Simulation summary

Compound & Symmetry & System & Functional & Remark & A_iso(²⁹Si) [MHz] & Silicon-29 dipolar hyperfine coupling constant (A∥ − A_iso)/2 [MHz] \\
\hline
Si2N2O & Cmc21 & N on O's site next to N on O's site, charge +1, spin 1/2, about Cs symmetry, nucleus: Si with 4 N at 1.69 to 1.84 Å, 1.84 Å from the atom with the most spin, mean of 2 alike & HSE06 & the isotropic part lacks core polarization & 15.7 & 0.56 \\
zinc-blende SiGe & - & substitutional Cd impurity at the Si site, an ordered alloy, charge -1, spin 1/2, about Cs symmetry, nucleus: Si with 4 Ge at 2.39 to 2.41 Å, 6.2 Å from the atom with the most spin, mean of 2 alike & PBEsol on HSE06 geometries & sensitive to the k-mesh; the isotropic part lacks core polarization & -8.05 & -3.36 \\